{"formula": "wurtzite ZnO", "sg": "P63mc", "case": "Sn_{Zn}–V_{Zn} center, charge +1, spin 1/2, about C1 symmetry, nucleus: Zn with 4 O at 1.93 to 2.00 Å, 2.0 Å from the atom with the most spin", "xc": "r²SCAN on HSE06 geometries", "remark": "the isotropic part lacks core polarization", "isotropic ⁶⁷Zn hyperfine coupling a [MHz]": -19.2, "axial ⁶⁷Zn hyperfine coupling b (A∥ = a + 2b) [MHz]": -2.13}